Task: estimate the HSE result for SrPbHf2O6 [R3, #146].
Answer: calculated bandgap energy 4.53 eV

Q: What does r²SCAN give for aluminum fluoride (AlF3) [P42/mnm, #136]?
A: The shear modulus is 55 GPa and the E-modulus is 135 GPa.

Q: What does r²SCAN give for NbWCo2 [Pbcm, #57]?
A: The ρ_calc is 11.62 g/cm³, the formation energy ΔEcp relative to the most competing phases is 58 meV per atom, the atomization energy per atom is 5.97 eV/atom and the DOS at EF is 0.56 per eV per atom.

Task: estimate the r²SCAN result for Y3ScO6 [R3, #146].
Answer: atomic volume 13.8 Å³ per atom